Calculations on Y4ZnGa3 [P4/mmm] with DFT-r2SCAN yield an ω_p of 3.47 eV, an rms electron group velocity at E_F of 4.72 ×10⁵ m/s, an interconnect figure of merit ρλ of 21.6 ×10⁻¹⁶ Ω m², a minimum plasma frequency of 3.40 eV, a plasma frequency along the direction where it is highest of 3.60 eV and a ρλ product along the best axis of 20.6 ×10⁻¹⁶ Ω m².

With DFT-r2SCAN, we obtain for Co4Al5Si [C2/m, #12] an ω_p of 4.21 eV, an rms electron group velocity at E_F of 4.04 ×10⁵ m/s, an interconnect figure of merit ρλ of 12.2 ×10⁻¹⁶ Ω m², a minimum plasma frequency of 3.63 eV, a plasma frequency along the direction where it is highest of 5.04 eV and a ρλ product along the best axis of 8.43 ×10⁻¹⁶ Ω m².

Calculations on ZnGa6Sn [P4/mmm, #123] with DFT-r2SCAN yield an ω_p of 10.55 eV, an rms electron group velocity at E_F of 14.3 ×10⁵ m/s, an interconnect figure of merit ρλ of 6.68 ×10⁻¹⁶ Ω m², a minimum plasma frequency of 10.23 eV, a plasma frequency along the direction where it is highest of 10.71 eV and a ρλ product along the best axis of 6.45 ×10⁻¹⁶ Ω m².

Calculations on Ag5SF5 [C2/m] with DFT-r2SCAN yield an ω_p of 2.14 eV, an rms electron group velocity at E_F of 2.56 ×10⁵ m/s, an interconnect figure of merit ρλ of 28.3 ×10⁻¹⁶ Ω m², a minimum plasma frequency of 1.00 eV, a plasma frequency along the direction where it is highest of 2.56 eV and a ρλ product along the best axis of 20.0 ×10⁻¹⁶ Ω m².

With DFT-r2SCAN, we obtain for Ba2Zn3InAl4 [P-4m2] an ω_p of 4.65 eV, an rms electron group velocity at E_F of 6.98 ×10⁵ m/s, an interconnect figure of merit ρλ of 16.9 ×10⁻¹⁶ Ω m², a minimum plasma frequency of 3.59 eV, a plasma frequency along the direction where it is highest of 5.10 eV and a ρλ product along the best axis of 14.0 ×10⁻¹⁶ Ω m².

Calculations on La8Co2Ru [C2/m] with DFT-r2SCAN yield an ω_p of 2.02 eV, an rms electron group velocity at E_F of 2.46 ×10⁵ m/s, an interconnect figure of merit ρλ of 31.7 ×10⁻¹⁶ Ω m², a minimum plasma frequency of 1.73 eV, a plasma frequency along the direction where it is highest of 2.21 eV and a ρλ product along the best axis of 27.6 ×10⁻¹⁶ Ω m².

With r²SCAN+U+rVV10, we obtain for Ni(O2)Cl [P-1] an ω_p of 0.72 eV, an rms electron group velocity at E_F of 0.90 ×10⁵ m/s, an interconnect figure of merit ρλ of 92.2 ×10⁻¹⁶ Ω m², a minimum plasma frequency of 0.47 eV, a plasma frequency along the direction where it is highest of 0.99 eV and a ρλ product along the best axis of 54.5 ×10⁻¹⁶ Ω m².

With DFT-r2SCAN, we obtain for Pt2RhSn [P4/mmm] an ω_p of 3.35 eV, an rms electron group velocity at E_F of 3.21 ×10⁵ m/s, an interconnect figure of merit ρλ of 14.9 ×10⁻¹⁶ Ω m², a minimum plasma frequency of 3.20 eV, a plasma frequency along the direction where it is highest of 3.63 eV and a ρλ product along the best axis of 12.8 ×10⁻¹⁶ Ω m².

With DFT-r2SCAN, we obtain for Zr4In2CO [P-3m1, #164] an ω_p of 2.89 eV, an rms electron group velocity at E_F of 3.40 ×10⁵ m/s, an interconnect figure of merit ρλ of 22.7 ×10⁻¹⁶ Ω m², a minimum plasma frequency of 2.02 eV, a plasma frequency along the direction where it is highest of 3.24 eV and a ρλ product along the best axis of 18.1 ×10⁻¹⁶ Ω m².

With r²SCAN+rVV10, we obtain for PdAsSe4 [P2/m] an ω_p of 2.70 eV, an rms electron group velocity at E_F of 3.82 ×10⁵ m/s, an interconnect figure of merit ρλ of 27.9 ×10⁻¹⁶ Ω m², a minimum plasma frequency of 2.51 eV, a plasma frequency along the direction where it is highest of 2.86 eV and a ρλ product along the best axis of 24.7 ×10⁻¹⁶ Ω m².

Calculations on Ca3Cu4Zn4 [Immm, #71] with DFT-r2SCAN yield an ω_p of 5.40 eV, an rms electron group velocity at E_F of 6.78 ×10⁵ m/s, an interconnect figure of merit ρλ of 12.2 ×10⁻¹⁶ Ω m², a minimum plasma frequency of 5.15 eV, a plasma frequency along the direction where it is highest of 5.78 eV and a ρλ product along the best axis of 10.6 ×10⁻¹⁶ Ω m².

With DFT-r2SCAN, we obtain for Pd6GeBi2 [Immm, #71] an ω_p of 4.87 eV, an rms electron group velocity at E_F of 7.12 ×10⁵ m/s, an interconnect figure of merit ρλ of 15.8 ×10⁻¹⁶ Ω m², a minimum plasma frequency of 3.73 eV, a plasma frequency along the direction where it is highest of 6.33 eV and a ρλ product along the best axis of 10.0 ×10⁻¹⁶ Ω m².

With DFT-r2SCAN, we obtain for La3Mg2Ga [P-3m1, #164] an ω_p of 2.92 eV, an rms electron group velocity at E_F of 3.12 ×10⁵ m/s, an interconnect figure of merit ρλ of 19.1 ×10⁻¹⁶ Ω m², a minimum plasma frequency of 2.90 eV, a plasma frequency along the direction where it is highest of 2.93 eV and a ρλ product along the best axis of 18.9 ×10⁻¹⁶ Ω m².

With DFT-r2SCAN, we obtain for Ta3W4Mo2 [P-3m1, #164] an ω_p of 6.61 eV, an rms electron group velocity at E_F of 8.29 ×10⁵ m/s, an interconnect figure of merit ρλ of 9.80 ×10⁻¹⁶ Ω m², a minimum plasma frequency of 6.35 eV, a plasma frequency along the direction where it is highest of 6.73 eV and a ρλ product along the best axis of 9.44 ×10⁻¹⁶ Ω m².

Calculations on ScGaTe2 [R-3m, #166] with r²SCAN+rVV10 yield an ω_p of 1.25 eV, an rms electron group velocity at E_F of 3.48 ×10⁵ m/s, an interconnect figure of merit ρλ of 145 ×10⁻¹⁶ Ω m², a minimum plasma frequency of 1.05 eV, a plasma frequency along the direction where it is highest of 1.34 eV and a ρλ product along the best axis of 118 ×10⁻¹⁶ Ω m².

Calculations on CoGaRhS4 [P4122] with DFT-r2SCAN yield an ω_p of 1.68 eV, an rms electron group velocity at E_F of 2.60 ×10⁵ m/s, an interconnect figure of merit ρλ of 50.1 ×10⁻¹⁶ Ω m², a minimum plasma frequency of 1.63 eV, a plasma frequency along the direction where it is highest of 1.70 eV and a ρλ product along the best axis of 46.5 ×10⁻¹⁶ Ω m².

With DFT-r2SCAN, we obtain for Mn2P [P4/nmm, #129] an ω_p of 2.37 eV, an rms electron group velocity at E_F of 2.44 ×10⁵ m/s, an interconnect figure of merit ρλ of 24.5 ×10⁻¹⁶ Ω m², a minimum plasma frequency of 1.24 eV, a plasma frequency along the direction where it is highest of 2.77 eV and a ρλ product along the best axis of 18.8 ×10⁻¹⁶ Ω m².

Calculations on EuHg3 [P63/mmc, #194] with DFT-r2SCAN yield an ω_p of 4.44 eV, an rms electron group velocity at E_F of 5.81 ×10⁵ m/s, an interconnect figure of merit ρλ of 15.3 ×10⁻¹⁶ Ω m², a minimum plasma frequency of 4.29 eV, a plasma frequency along the direction where it is highest of 4.52 eV and a ρλ product along the best axis of 15.0 ×10⁻¹⁶ Ω m².

With DFT-r2SCAN, we obtain for Ca3GaO [Pm-3m] an ω_p of 2.66 eV, an rms electron group velocity at E_F of 4.53 ×10⁵ m/s and an interconnect figure of merit ρλ of 34.1 ×10⁻¹⁶ Ω m².

Calculations on CeSn3 [Pm-3m] with DFT-r2SCAN yield an ω_p of 6.38 eV, an rms electron group velocity at E_F of 7.62 ×10⁵ m/s, an interconnect figure of merit ρλ of 10.5 ×10⁻¹⁶ Ω m² and a spin polarisation of the current of -28 %.

Calculations on Cr3Mn [Immm, #71] with DFT-r2SCAN yield an ω_p of 3.24 eV, an rms electron group velocity at E_F of 2.93 ×10⁵ m/s, an interconnect figure of merit ρλ of 15.4 ×10⁻¹⁶ Ω m², a minimum plasma frequency of 2.49 eV, a plasma frequency along the direction where it is highest of 3.62 eV and a ρλ product along the best axis of 12.5 ×10⁻¹⁶ Ω m².

Calculations on Mg3AgGa [C2/m] with DFT-r2SCAN yield an ω_p of 5.94 eV, an rms electron group velocity at E_F of 8.83 ×10⁵ m/s, an interconnect figure of merit ρλ of 13.3 ×10⁻¹⁶ Ω m², a minimum plasma frequency of 5.43 eV, a plasma frequency along the direction where it is highest of 6.55 eV and a ρλ product along the best axis of 11.3 ×10⁻¹⁶ Ω m².

With DFT-r2SCAN, we obtain for Y4Ir3Ag [P4/mmm, #123] an ω_p of 4.64 eV, an rms electron group velocity at E_F of 5.90 ×10⁵ m/s, an interconnect figure of merit ρλ of 14.6 ×10⁻¹⁶ Ω m², a minimum plasma frequency of 3.97 eV, a plasma frequency along the direction where it is highest of 4.95 eV and a ρλ product along the best axis of 12.6 ×10⁻¹⁶ Ω m².

With DFT-r2SCAN, we obtain for YNiCuGa2 [I-4m2, #119] an ω_p of 5.86 eV, an rms electron group velocity at E_F of 6.03 ×10⁵ m/s, an interconnect figure of merit ρλ of 9.09 ×10⁻¹⁶ Ω m², a minimum plasma frequency of 5.79 eV, a plasma frequency along the direction where it is highest of 6.01 eV and a ρλ product along the best axis of 8.77 ×10⁻¹⁶ Ω m².